Calculated properties

Calculations on interstitial K in cubic Sc2O3 (Ia-3) with r2SCAN (remark: this charge state isn't settled) yield a minimum K–O interatomic distance in charge state -1 of 2.32 angstrom.